DFT results

We ran DFT-LDA on the (110) WRhPt surface (space group I4mm) (3.9 Å film) (remark: doubtful: it includes the strain energy of another functional's geometry) and found that its surface energy per unit area is 3.24 J/m². When the (11-20) ordered Mg₀.₅Cd₀.₅Se surface (space group R-3m) (7.9 Å film) is calculated with LAK, the calculated lowest direct band-gap energy E_dir is 1.124 eV. When the (100) surface of Pt2AgZn2 (space group P4/mbm) (11.0 Å film) is calculated with r2SCAN meta-GGA, the work function is 4.69 eV. When the (001) LaGa₃ surface (space group C2/m) (6.9 Å film) is calculated with r2SCAN meta-GGA, the surface energy per unit area is 1.07 J/m². We ran DFT (PBEsol) on neutral v_Ir in V₃Ir (space group Fm-3m) (32-atom cell) and found that its DOS within ~0.4 eV of EF is 0.760 states/eV per atom. When the (001) Rb₂CdF₄ surface (space group I4/mmm) (20.7 Å film) is calculated with sX-LDA, the valence band maximum below the vacuum level is 7.81 eV. We ran r2SCAN meta-GGA on neutral V_Th in ThPtAl (space group P31m) (54-atom cell, from the pure elements) (remark: doubtful) and found that its energy of formation is 3.50 eV. When the (110) Y₅AgIn₄ surface (space group P4/mmm) (10.0 Å film) is calculated with BLYP (remark: doubtful: it includes the strain energy of another functional's geometry), the surface energy per unit area is 0.67 J/m². We ran DFT (PBEsol) on MoGeO4 (space group I41md) and found that its minimum optical phonon frequency ω_min at the Γ point (imaginary modes negative) is 152.7 cm-1. When the (100) surface of Zr4PtCu (space group I422) (6.6 Å film) is calculated with r2SCAN meta-GGA, the surface energy per unit area is 1.88 J/m². When the (100) Zr₅NbC₅ surface (space group C2/m) (4.9 Å film) is calculated with r²SCAN+SOC (remark: doubtful: it includes the strain energy of another functional's geometry), the surface energy per unit area is 3.74 J/m². We ran DFT (PBEsol) on the (110) MgCd₂Te₃ surface (space group Cmc2₁) (4.5 Å film) and found that its valence band maximum below the vacuum level is 5.76 eV. When neutral V_W (site 3 of 3) in HfW₃N₂ (space group P4mm) (24-atom cell) is calculated with rev-vdW-DF2, the DOS within ~0.4 eV of EF is 0.471 states/eV per atom. We ran r²SCAN+rVV10 on CoNiPt2Se8 (space group P1) and found that its avg. distance from Ni to its 6 NNs is 2.405 angstrom. When the (110) surface of Ga-III (space group I4/mmm) (14.0 Å film) is calculated with r²SCAN+rVV10 (remark: doubtful), the DOS within ~0.2 eV of EF is 0.399 states/eV per atom. We ran HSE06 hybrid DFT on a (11-20) thin film of NbRuCo (about 8 Å thick, with Al for the outermost Co) and found that its work function is 4.27 eV.